Simulation summary

Crystal	Symmetry	Case	Functional	Remark	Substitution energy E_sub [eV]
delta′-dititanium nitride	-	Nb_Ti, 1 in 20	r2SCAN+rVV10+SOC	doubtful: it includes the strain energy of another functional's geometry	0.76
NaMgIrH6	F-43m	Mn substituting for Ir, 1 in 4	DFT-r2SCAN	-	3.22
Cd7STe6	R3m	Al_Cd (site 5 of 7), 1 in 21	PET-OMat-S+D3(BJ) (machine-learned potential)	-	-0.03
MgIrZn2	I4/mmm	Pt substituting for Ir, 1 in 9	PET-OMat-S (machine-learned potential)	-	-0.90
GeAs2Te4	R-3m	Sc_Te (3-fold site), 1 in 16	DFT-HSE06	doubtful: it includes the strain energy of another functional's geometry	-1.91
Pt2CuZn	P4/mmm	Pd_Cu, 1 in 8	OFR2	doubtful: it includes the strain energy of another functional's geometry	0.44
V2Ru3Ir3	P-6m2	Pt substituting for Ir, 1 in 9	r2SCAN+SOC	doubtful: it includes the strain energy of another functional's geometry	-0.02
BaY2S3	P-3m1	Ta_Y, 1 in 8	DFT-PBEsol	-	3.99
GeSiC3	Cm	B_C (site 6 of 6), 1 in 18	SevenNet-l3i5 (machine-learned potential)	-	-1.59
RuIr3	I4/mmm	Pt substituting for Ir (site 2 of 2), 1 in 24	DFT-r2SCAN	doubtful	0.30
Y2Hf3Zn2	R3m	Hg_Zn (next to 4 Hf, 4 Y and 3 Zn), 1 in 8	DFT-PBEsol	-	-0.13
IrGa2	P-62m	In_Ga (12-fold site), 1 in 18	MACE-MPA-0 (machine-learned potential)	-	0.98